Calculated properties

- SnSi5C2Ge4 in Pm, no. 6: WC (remark: doubtful: it includes the strain energy of another functional's geometry) E_f 0.25 eV atom⁻¹